First-principles data

Calculations on K$_{2}$HgBiF$_{6}$ (Fm$\bar{3}$m) with WC yield a computed bandgap energy of 0.00 eV.
Calculations on α-ZrSi ((001)-plane biaxial strain: +3%, cell clamped out of plane) with r²SCAN yield a computed bandgap energy of 0.00 eV. In experiments on unstrained ZrSi (B27, Pnma), the band gap is 0 eV (metallic, no gap).